α-cristobalite SiO2(101) with 4.9 Cl per nm², surface O atom (bonded to 2 Si; 2.9 Å below the surface's top heavy atom; one of 8 alike); r²SCAN+rVV10; min. O-Si bond distance: 1.61 Å; length of the longest oxygen–silicon bond: 1.62 Å